Q: What does r2SCAN+rVV10 on rescaled PBEsol geometries give for the A-type step on the (111) surface of aluminium (space group Fm-3m, no. 225) (no reconstruction, monolayer-high, from the (223) vicinal surface with 11.5 Å wide terraces) (remark: such dipoles came out smaller than the few measured ones)?
A: The step-induced dipole moment μ per edge repeat (μ > 0 lowers the work function) is -0.072 D.

Q: What does PBE0-D3(BJ)//ωB97X-D3(BJ) give for the gas-phase dissociative ionization e⁻ + GaMe(OH)2 → Ga(OH)2⁺ + CH3 + 2 e⁻ (remark: not checked against measurements)?
A: The minimum energy thermochemically required for the reaction at 0 K is 10.94 eV.

Task: estimate the PBEsol at r2SCAN's lattice result for P on C's site next to interstitial N in 4H-SiC (space group P63mc) (4H polytype, charge 0, C1 symmetry).
Answer: length of the defect's N-C bond 1.419 Å

Q: What does r²SCAN give for Si-terminated CrB-type LuSi(110) with a flat, clean surface (cut with its top layer 0.60 Å above the next (Si) layer, primitive surface cell) (remark: not checked against measurements)?
A: The fraction of electrons reflected into a different band is 0.04.

Task: estimate the r²SCAN result for wurtzite Al0.75Sc0.25N alloyed with La at 16.7% of the cation sites ((0001) epitaxial film, +2% biaxial strain, alloy modeled by one Al28Sc12La8N48 SQS) (remark: not checked against measurements).
Answer: a-axis lattice parameter 3.437 Å and c-axis lattice constant 5.108 Å

Q: What does r²SCAN give for a Fe atom occupying an Al lattice site (Fe_Al) in alpha-aluminum(III) oxide (space group R-3c, no. 167) (spin-polarized, total moment 2 μB at charge state +1 and 3 μB at charge state 0, not the lowest-energy structure but a metastable one at charge state 0) (remark: a lower electronic state was found; this method missed its lab check)?
A: The donor level (0/+1) above Ev is 1.97 eV and the donor ionization energy (0/+1) is 5.18 eV.

Task: estimate the DD-RSH-CAM result for a H atom occupying a N lattice site (H_N) in β-trisilicon tetranitride (2c site, 3-fold coordinated by silicon, average site–Si distance 1.73 Å) (remark: a charge may not be stable; the carriers may be the host's own).
Answer: q_min (lowest stable charge state) -4 e

Q: What does B3LYP-D4/C-PCM with no outer waters give for the uncharged aqueous species [Ni(C4H4O5)(H2O)5] (octahedral, triplet, ligand bound by 1 carboxyl O, protonated at alcohol O; ligand, in any protonation state: L-malate)?
A: The r(Ni–O_carboxyl) is 2.038 Å, the min. Ni–water bond length is 2.088 Å and the maximum Ni–O distance to coordinated water is 2.108 Å.